Compound	Symmetry	System	expt.	Functional	Remark	Work function [eV]
PtNiAl2 (100) surface	Pmn21	8.3 Å thick film	-	PBEsol	-	4.83
ordered NbAs1.5P0.5 (010) surface	Cm	10.0 Å thick film	-	rev-vdW-DF2	-	4.61
CoFe	R-3m	(11-20) surface, 7.4 Å film	-	PBEsol	-	4.21
RuSeTe (100) surface	Pmn21	5.9 Å thick film	-	r2SCAN	-	4.88
ordered Zr0.5Ti0.5Si (010) surface	Pmc21	10.3 Å thick film	-	LDA	-	3.98
ThHg2	-	(11-20)-oriented film, approximately 7 Å thick	-	PBEsol	-	4.13
LiMnAs (100) surface	P4/nmm	7.6 Å thick film	-	LDA	not the ground state	3.59
NbMo	Cmmm	(010) surface, 9.1 Å film	-	r2SCAN	-	4.52
PtIrSi2 (100) surface	Pmn21	7.1 Å thick film	-	revPBE	-	4.64
HfTa2C3	-	(001) film, about 10 Å thick ({110} on the underlying cubic axes), with W for the outermost Ta	-	PBE	-	4.69
GeSb2Se2Te2	Cm	free-standing 2D crystal, 2-layer stack	-	r2SCAN+rVV10	doubtful	6.06
FeSb2	Pnnm	(001) surface, 4.7 Å film	-	PBEsol	doubtful	4.39
RhPt (10-10) surface	R-3m	4.7 Å thick film	-	PBE	-	5.24
rock-salt TiN (001) surface	-	6.3 Å thick film	TiN (Fm-3m): work function = 3.74 eV (approximate value)	vdW-DF-C09	-	2.95
LiAg2Cd	Fm-3m	(110) surface, 11.7 Å film	-	revPBE+D3(BJ)	-	3.84
Nb2Mo3	I4/mmm	(110) surface, 6.7 Å film	-	rev-vdW-DF2	-	4.79